First-principles data

Crystal & Space group & System & Method & Energy of formation [eV/atom] & measured \\
\hline
KPrMo2O8 & C2/c & - & DFT-r2SCAN & -2.60 & - \\
Mn & Fm-3m & no spin & DFT-r2SCAN & 0.55 & Mn (β, P4332): formation enthalpy 2 kJ/mol (298 K) \\
La3Ga5ZrO14 & P321 & - & DFT-HSE06 & -2.74 & - \\
Li4TaO5 & I4/m & - & DFT-PBEsol & -2.24 & - \\
CrUO4 & Pbcn & - & DFT-HSE06 & -3.09 & - \\
Hf7Ti(CN2)16 & C2 & - & r2SCANh & -0.60 & - \\
LiCaSb & Pnma & - & r2SCAN+rVV10 & -1.11 & - \\
ZrV4O12 & C2 & - & DFT-HSE06 & -2.57 & - \\
Pb4Bi2S7 & Cmcm & - & r2SCAN+rVV10 & -0.58 & - \\
KSr2TaO5 & Immm & - & r2SCAN+rVV10 & -3.05 & - \\
Co3Ge2Si & P1 & - & DFT-r2SCAN & -0.15 & - \\
CdZn26O27 & F-43m & - & DFT-HSE06 & -1.51 & - \\
PrCuGe & P63/mmc & - & DFT-r2SCAN & -0.73 & - \\
RbInTe & Cmcm & - & HSE06+D3 & -0.76 & - \\
Ti3GeN2 & P63/mmc & - & DFT-PBEsol & -1.53 & - \\
Nb3P & P42/n & - & DFT-r2SCAN & -0.73 & - \\